## wurtzite GaN in P63mc, P on N's site next to P on N's site, charge 0, Cs symmetry, local vibrational mode: the highest of 4, mainly a stretch of Ga-P, in a phonon gap
r²SCAN results
remark: its lab check passed, but had no case like this
harmonic wavenumber ν̃: 496 1/cm

## amorphous SiO2 with 4.1 OH per nm², band of the symmetric Mo-Cl stretch of Cl bonded to Mo (one mode per cell) at the reacting site after the step O-H* + O-MoOCl3* → (O)2MoOCl2* + HCl (earlier: MoOCl4 binds at O-H and loses Cl as HCl), 1.5 nm² cell
r2SCAN+rVV10 results
remark: such values missed their lab check in r2SCAN+rVV10; one small patch, and a learned potential made the glass; the product may have lower forms; less sure, as it couples to atoms that were held
band position (harmonic approximation): 395 1/cm
ω_harm (D in place of H): 396 1/cm